amorphous Ga-Zn mixed oxide with a molar Ga-to-Zn ratio of 1:1, Zn atom (neighbours O at 1.93, 1.98, 2.23 and 2.36 Å; H at 1.69 Å; nearest metal Zn at 2.74 Å; 1.69 Å from the defect) at interstitial H (charge -1; as H on metal; nearest metals Zn at 1.7 Å, Zn at 1.7 Å, Zn at 2.8 Å, Zn at 3.1 Å and Ga at 3.2 Å) | HSE06 on r²SCAN geometries (remark: such values missed their lab check; a learned potential made the glass; usually not the lowest form at this charge) | ⁶⁷Zn quadrupole coupling constant (C_Q): 23.4 MHz | EFG asymmetry parameter η: 0.60
amorphous Ga-Zn mixed oxide with a molar Ga-to-Zn ratio of 2:1, Zn atom (with a share of the trapped electrons; neighbours O at 1.96, 2.00 and 2.05 Å; nearest metal Ga at 2.49 Å; 1.58 Å from the defect) at an O vacancy (charge 0; the missing O was bonded to 2 Ga and 1 Zn; nearest metals Ga at 1.5 Å, Ga at 1.6 Å, Zn at 1.6 Å, Zn at 3.7 Å and Ga at 3.8 Å) | LAK on r²SCAN geometries (remark: such values missed their lab check; a learned potential made the glass) | ⁶⁷Zn quadrupole coupling constant (C_Q): -7.2 MHz | EFG asymmetry parameter η: 0.31
amorphous multicomponent oxide with In, Ga and Zn cations in a mole ratio of 1:3:2, Zn atom (bonded to 4 O at 1.94 to 2.00 Å), defect-free, melt-quenched sample 8 | r²SCAN with semicore states (remark: such values missed their lab check; a learned potential made the glass; the sign means little, as η is near 1) | ⁶⁷Zn quadrupole coupling constant (C_Q): 7.8 MHz
low-density amorphous InGaZnO4 (5.24 g/cm³), Zn atom (bonded to 4 O and 1 H; to 4 O without the defect; 1.77 Å from the defect) at an O vacancy with one H 2.6 Å away (charge -1; as H on metal; the missing O was bonded to 2 In and 2 Zn; the metals nearest to the vacant site are In at 1.6 Å, In at 2.0 Å, Zn at 2.2 Å, Zn at 2.3 Å and Ga at 3.4 Å) | LAK on r²SCAN geometries (remark: such values missed their lab check; a learned potential made the glass; metals trap two of the electrons, and in HSE06 such forms are almost never as stable as charge +1) | ⁶⁷Zn quadrupole coupling constant (C_Q): 31.6 MHz
amorphous In-Zn mixed oxide with a molar In-to-Zn ratio of 1:5, Zn atom (bonded to 5 O; to 4 O without the defect; 2.57 Å from the defect) at interstitial H (charge +1; as a hydroxyl; nearest metals Zn at 2.2 Å, Zn at 2.4 Å, Zn at 2.6 Å, Zn at 2.7 Å and In at 2.8 Å) | r2SCAN (remark: such values missed their lab check; a learned potential made the glass) | ⁶⁷Zn quadrupole coupling constant (C_Q): -15.9 MHz | EFG asymmetry parameter η: 0.79
amorphous In-Zn oxide (In:Zn = 1:2), Zn atom (bonded to 4 O; 3.76 Å from the defect) at an O vacancy (charge +2; the missing O was bonded to 1 In and 3 Zn; nearest metals Zn at 1.8 Å, In at 2.5 Å, Zn at 2.5 Å, Zn at 2.6 Å and In at 3.3 Å) | HSE06 on r²SCAN geometries (remark: such values missed their lab check; a learned potential made the glass; includes a lasting rearrangement of the glass) | ⁶⁷Zn quadrupole coupling constant (C_Q): 25.1 MHz
amorphous In-Ga-Zn oxide (In:Ga:Zn = 1:1:4), Zn atom (bonded to 4 O at 1.92 to 2.17 Å), defect-free, quenched sample 5 | LAK on r²SCAN geometries (remark: such values missed their lab check; a learned potential made the glass) | ⁶⁷Zn quadrupole coupling constant (C_Q): 32.6 MHz
amorphous Ga-Zn mixed oxide with a molar Ga-to-Zn ratio of 1:5, Zn atom (bonded to 4 O; 2.36 Å from the defect) at an O vacancy (charge 0; the missing O was bonded to 1 Ga and 3 Zn; nearest metals Zn at 1.6 Å, Ga at 1.6 Å, Zn at 2.4 Å, Zn at 2.4 Å and Ga at 3.2 Å) | LAK on r²SCAN geometries (remark: such values missed their lab check; a learned potential made the glass) | ⁶⁷Zn quadrupole coupling constant (C_Q): 32.8 MHz